An O atom (bonded to 3 In and 1 Ga; 3.76 Å from the defect) at an O vacancy (charge 0; the missing O was bonded to 3 In and 1 Ga; nearest metals Ga at 1.8 Å, In at 2.0 Å, In at 2.3 Å, In at 2.6 Å and Ga at 3.6 Å) in amorphous-phase InGaZnO4 was studied in r²SCAN (remark: such values missed their lab check; a learned potential made the glass; it may ionize in a larger cell), where its nuclear quadrupole coupling constant C_Q of ¹⁷O equals -2.20 MHz and its electric-field-gradient (EFG) asymmetry η equals 0.78.